Simulation summary

clean Si(001)-2x1 with its in-plane lattice constant changed by +3.0%, reaction SiH4(g) → SiH3* + H* (dissociative adsorption) at the two atoms of one dimer (bare Si and bare Si), 2.51 nm² cell by transition-state theory on r²SCAN+rVV10 (remark: this method missed its lab check on barriers) -> log10 of the rate of crossing the barrier in s⁻¹ (from the gas at 1 Torr, per free site, 400 °C) 4.1, log10 of the rate of crossing the barrier in s⁻¹ (from the gas at 1 Torr, per free site, 600 °C) 3.9, log10 of the rate of crossing the barrier in s⁻¹ (from the gas at 1 Torr, per free site, 800 °C) 3.8, log10 of the rate of crossing the barrier in s⁻¹ (from the gas at 1 Torr, per free site, 1000 °C) 3.7, log10 of the rate constant of crossing the barrier in s⁻¹ (from the adsorbed state, 400 °C) 10.9, log10 of the rate constant of crossing the barrier in s⁻¹ (from the adsorbed state, 600 °C) 11.1
a-SiO2 slab with a surface OH concentration of 4.1 per nm², reaction O-H* + SiH2Me2 → O-SiHMe2* + H2 (first ligand exchange), 1.45 nm² cell by transition-state theory on RPBE//r²SCAN+rVV10 (remark: r2SCAN+rVV10 missed its lab check on barriers; one patch of a glass that a learned potential made) -> log10 of the rate of crossing the barrier in s⁻¹ (from the gas at 1 Torr, per free site, 100 °C) -21.9, log10 of the rate of crossing the barrier in s⁻¹ (from the gas at 1 Torr, per free site, 200 °C) -17.0, log10 of the rate of crossing the barrier in s⁻¹ (from the gas at 1 Torr, per free site, 300 °C) -13.7, log10 of the rate of crossing the barrier in s⁻¹ (from the gas at 1 Torr, per free site, 400 °C) -11.5